Computed values

Task: estimate the TASK on r²SCAN geometries result for InGaZnO₄:W (R3m, 11.1% substitution on the Zn site, [W] = 1.4×10²¹ cm⁻³) (crystal with Ga and Zn in separate layers, periodic array of neutral dopants, at the undoped r2SCAN lattice, site symmetry m, no spin-orbit coupling) (remark: not checked against measurements).
Answer: shift on doping of the lowest level into which the valence band edge splits (majority spin) -0.226 eV, spectral weight of the lowest level into which the valence band edge splits (majority spin) 62 %, shift on doping of the second-lowest level into which the valence band edge splits (majority spin) 4.792 eV and spectral weight of the second-lowest level into which the valence band edge splits (majority spin) 13 %

Task: estimate the LAK on r²SCAN geometries result for 4H-SiC (P63mc) with Al on 0.781% of the Si sites (3.8×10²⁰ cm⁻³) (periodic array of neutral dopants, site beside 4 C (hexagonal), at the undoped r2SCAN lattice, site symmetry 3m, no spin-orbit coupling) (remark: not checked against measurements; another form is close in energy, and other methods may prefer it).
Answer: shift on doping of the lowest level into which the valence band edge splits -0.157 eV, spectral weight of the lowest level into which the valence band edge splits 16 %, shift on doping of the second-lowest level into which the valence band edge splits 0.061 eV and spectral weight of the second-lowest level into which the valence band edge splits 82 %

Q: What does TASK on r²SCAN geometries give for 4H-SiC (P63mc) with Al on 2.78% of the C sites (1.3×10²¹ cm⁻³) (periodic array of neutral dopants, site beside 4 Si (quasi-cubic), at the undoped r2SCAN lattice, site symmetry 3m, no spin-orbit coupling) (remark: not checked against measurements; another form is close in energy, and other methods may prefer it)?
A: The shift on doping of the lowest level into which the valence band edge splits (majority spin) is -0.178 eV, the spectral weight of the lowest level into which the valence band edge splits (majority spin) is 78 %, the shift on doping of the second-lowest level into which the valence band edge splits (majority spin) is 1.455 eV and the spectral weight of the second-lowest level into which the valence band edge splits (majority spin) is 15 %.

Task: estimate the HSE06 on r²SCAN geometries result for Ge-doped 3C-SiC (F-43m) with 6.25% of the C sites substituted (3.0×10²¹ cm⁻³) (periodic array of neutral dopants, at the undoped r2SCAN lattice, no spin-orbit coupling) (remark: not checked against measurements).
Answer: shift on doping of the lowest level into which the valence band edge splits -0.691 eV, spectral weight of the lowest level into which the valence band edge splits 41 %, shift on doping of the second-lowest level into which the valence band edge splits 0.694 eV and spectral weight of the second-lowest level into which the valence band edge splits 55 %